Calculations on the Si_Al–N_i complex in wurtzite aluminium nitride (space group P63mc) (charge -1, spin 1/2, about C1 symmetry, nucleus: Al with 5 N at 1.92 to 2.08 Å, 2.94 Å from the atom with the most spin) with hybrid DFT (HSE06) (remark: this charge is never the stable one; the isotropic part lacks core polarization) yield an a_iso(²⁷Al) of 27.6 MHz and a ²⁷Al anisotropic hyperfine constant b (A∥ = a + 2b) of 1.37 MHz. Calculations on Hf on Al's site next to interstitial H in α-Al2O3 (space group R-3c) (charge +1, spin 1/2, about C1 symmetry, nucleus: Al with 6 O at 1.89 to 1.93 Å and 1 H at 1.93 Å, 1.93 Å from the atom with the most spin) with DD-PBE0 on HSE06 geometries (remark: this charge is never the stable one; the isotropic part lacks core polarization) yield an a_iso(²⁷Al) of -19.2 MHz and a ²⁷Al anisotropic hyperfine constant b (A∥ = a + 2b) of 0.79 MHz.